First-principles data

crystal, symmetry, system, theory, result
Rb₄As₂S₅, #9, -, r2SCANh, calculated least direct gap 3.15 eV; calculated band gap with spin-orbit coupling 3.03 eV; density 2.91 g/cm³; energy above competing phases 26 meV/atom
scandium rhodium germanide (ScRhGe), #189, -, r2SCAN+rVV10, density 7.51 g/cm³; energy above competing phases -64 meV/atom; cohesive energy 5.77 eV/atom; states at Fermi level 0.33 per eV per atom
intermetallic V₆Mo₅Ir, #71, -, r2SCAN, density 9.56 g/cm³; energy above competing phases 7 meV/atom; cohesive energy 5.55 eV/atom; states at Fermi level 0.51 per eV per atom
C14 Zn₂Ti, -, (11-22)-oriented surface, PBEsol, surface energy 1.8 J/m²